Compound & Space group & Case & Functional & Remark & Result \\
\hline
reaction MoH2(NH3)Cp2* → MoH2Cp2* + NH3* on Mo/N-terminated β-Mo2N(001) & - & - & harmonic transition-state theory on rev-vdW-DF2 & this method missed its lab check on barriers; an adsorbate's ring lies on the surface, and has nearly left its metal; the barrier may be far too high, as the path may not begin at the reactant's lowest pose & log10 of the rate constant of the forward reaction in s⁻¹ at 200 °C 0.3; log10 of the rate constant of the forward reaction in s⁻¹ at 300 °C 2.6; log10 of the rate constant of the forward reaction in s⁻¹ at 400 °C 4.2 \\
amorphous In-Ga-Zn oxide (In:Ga:Zn = 2:3:1) & - & Ga atom (bonded to 5 O; 3.91 Å from the defect) at an O vacancy holding two H (charge +2; as one H on metal and a hydroxyl; the missing O was bonded to 1 In, 2 Ga and 1 Zn; nearest metals Ga at 1.8 Å, Ga at 2.3 Å, In at 2.4 Å, Zn at 2.8 Å and Ga at 3.4 Å) & r²SCAN & not checked against measurements; a learned potential made the glass; without the cell's charged background, about 0.2 eV higher per unit of positive charge; with the core hole its sign may differ & ΔE$_B$(Ga 1s, initial state) with respect to the pristine-film Ga average -0.34 eV; defect-induced initial-state shift in the Ga 1s binding energy of the same atom 0.17 eV \\
Mo(110) without adsorbates & - & one impact of a neutral 25 eV Kr atom, perpendicular impact, aimed 0.87 Å laterally from a surface Mo atom at the very top and 0.84 Å from a deeper Mo atom 2.1 Å beneath the top, 0 K slab & r²SCAN molecular dynamics & one trajectory, not a mean & kinetic energy of the scattered Kr 3.03 eV; energy ratio E$_1$/E$_0$ of the scattered Kr projectile 12.1 %; final polar angle of the scattered Kr atom relative to the surface normal 16 degrees; angle between the incoming and outgoing velocity vectors of the reflected krypton 164 degrees \\
CoH(PF$_3$)$_4$* dissociation to CoH(PF$_3$)$_3$* + PF$_3$* on Si-precovered CoSi(100) (Co/Si termination, 14.1 Si adatoms nm⁻²) & - & slab cell with a surface area of 1.56 nm² & harmonic transition-state theory on rev-vdW-DF2 & this method missed its lab check on clean surfaces' barriers; may be too fast, as any rise to the separated fragments isn't counted & log10 of the rate constant of the forward reaction in s⁻¹ at 200 °C -1.4; log10 of the rate constant of the forward reaction in s⁻¹ at 300 °C 0.8; log10 of the rate constant of the forward reaction in s⁻¹ at 400 °C 2.4; log10 of the reactive uptake coefficient per gas-surface collision at T = 300 °C -11.5 \\
MgO & No. 225 & Mg-site B complexed with Mg-site Sc, charge +2, Cs symmetry, local vibrational mode: the highest of 4 & r²SCAN & its lab check passed, but had no case like this & harmonic frequency 1151 cm^-1; harmonic wavenumber ν̃ after ¹¹B → ¹⁰B isotope substitution of the defect boron atom 1193 cm^-1 \\
reaction Ir(acac)3* → Ir(CH$_3$C(O)CC(CH$_3$)O)(acac)2* + H* on Ir(211) precovered with 5.5 CO per nm² & - & 1.82 nm² cell, acac: acetylacetonate & optB88-vdW//rev-vdW-DF2 & the same calculation in rev-vdW-DF2 missed its lab check on clean surfaces' barriers & energy barrier for the surface reaction from the adsorbed initial state 0.55 eV; ΔE$_{TS}$ relative to the clean surface (gas-phase reference for both) 0.80 eV \\
diamond (C) & - & Rh at a substitutional site, charge -1, atom: Rh with 10 C at 1.82 to 2.56 Å, part of the defect & PBEsol ΔSCF on r²SCAN geometries & such values missed their lab check, which had only other elements; the ground state's spin is unsure; one k-point can split like atoms by about 0.3 eV & Rh 3d BE shift referenced to the rhodium-on-carbon defect with charge +1 -3.64 eV \\
SiCl$_4$ on IrSi(011) (axes b < a < c), Si termination, precovered with 7.6 Cl per nm² & - & slab cell with a surface area of 1.57 nm² & optB88-vdW//rev-vdW-DF2 & the same calculation in rev-vdW-DF2 missed its lab check on clean surfaces & binding energy to the surface (negative if bound) -0.48 eV; adsorption energy relative to that on the clean surface (positive = destabilized) 0.07 eV \\
bare Cu(100) & - & ordered monolayer of the alcohol C12H26O (R-OH → RO* + ½ H2, R = dodecyl), 4.51 molecules per nm², 2 per cell & rev-vdW-DF2 & this kind of calculation missed its lab check; such tilts were far too large & average tail tilt angle from the surface normal 36.5 degrees \\
hydrolysis of the Si–F bond of Si(OH)$_3$-F in water & - & model with 2 extra explicit waters, reacting associatively in pure water & LC-ωPBE-D3(BJ)/SMD//B3LYP-D4 & this method missed its lab check; in ωB97M-V/SMD it lies below a neighboring minimum, so is no barrier from that side & Gibbs free energy of TS2 (2 H transfers) relative to the separated reactants at 25 °C 60.9 kJ/mol \\
bare CoSi2(111), ending in a Si-Co-Si trilayer & - & ordered monolayer of the thiol C18H38S (R-SH → RS* + ½ H2, R = octadecyl), Γ = 4.1 molecules nm⁻², 2/cell & rev-vdW-DF2 & this kind of calculation missed its lab check & molecular layer thickness, taken as the vertical distance from the uncoated surface's top atom to the layer's top atom, H not counted 18.4 Å \\
(0001)-oriented beta-Si$_3$N$_4$ with surface concentrations of 6.0 NH$_2$/nm2 and 6.0 NH/nm2 & - & reaction Ga-N-H* + AlMe3 → Ga-N-AlMe2* + CH4 (next cycle's ligand exchange; following N-H* + GaMe3 → N-GaMe2* + CH4 and then N-GaMe2* + NH3 → N-GaMe(NH2)* + CH4 and then N-GaMe(NH2)* + NH3 → N-Ga(NH2)2* + CH4; the grafted Ga is bonded to one N and one NH2 of the surface), A$_{cell}$ = 1.50 nm² & HSE06-D3(BJ)//r²SCAN+rVV10 & not checked against measurements & pre-reaction adsorption energy (negative = energetically favorable) -1.89 eV; net energy change from isolated reactants to isolated products -1.30 eV; overall reaction energy at the most favourable site found (isolated reactants → isolated products) -2.02 eV; reaction energy ΔE$_r$ before product desorption, referenced to the separated reactants -1.43 eV; desorption energy E$_{des}$ of the gaseous product 0.13 eV \\
amorphous form of In$_2$O$_3$ & - & In atom (bonded to 5 O at 2.07 to 2.24 Å), defect-free quenched configuration #7 & r²SCAN & such values missed their lab check, which had only other elements; a learned potential made the glass & ¹¹⁵In NQCC (C_Q) 191 MHz; quadrupolar asymmetry parameter η$_Q$ 0.30 \\
silicon dangling bond back-bonded to three carbon atoms near the interface of SiO$_2$ with the (11-20) face of 4H-SiC & - & 0.8 Å into the 4H-SiC from interface 1, total charge 0, reaction: Si-H + H2O → Si-OH + H2 & HISS & one path at one site in one model; the reactants have a lower arrangement; the products have a lower arrangement; not checked against measurements & ΔE = E$_{final}$ − E$_{initial}$ 1.23 eV \\
ZnS in the cubic F-43m structure with 3.12% of the Zn atoms replaced by In (8.0×10²⁰ cm⁻³) & - & neutral dopants in a periodic supercell, undoped r2SCAN lattice parameters, without SOC & r²SCAN & not checked against measurements; its carriers are neither clearly free nor bound & zone-folding-corrected conduction-band group velocity relative to the undoped band's, at the Fermi level that one electron per dopant would give 0.94; spectral weight of the unfolded conduction band at the hypothetical E$_F$ for n = N$_{dopant}$ 78 %; In character of the conduction band at the Fermi level corresponding to one electron per dopant 3.0 %; projected weight of the undoped conduction band on the atom to be replaced, at the level one electron per dopant would reach 1.4 % \\
amorphous HfO2 on amorphous Al2O3 & - & O atom (bonded to 1 Al at 1.95 Å and 3 Hf at 2.15 to 2.25 Å; 4.5 Å from the defect's centre; 1.2 Å into the amorphous HfO2 from the interface) at interstitial H (charge -1; 3.5 Å into the amorphous HfO2 from the interface) in a stack & r²SCAN ΔSCF on HSE06 geometries & atoms' shifts narrowly missed their lab check; one small model of the interface; includes a wider rearrangement of the stack & core-level shift (CLS) of O 1s from its mean binding energy inside the pristine (defect-free) amorphous HfO$_2$ 0.37 eV \\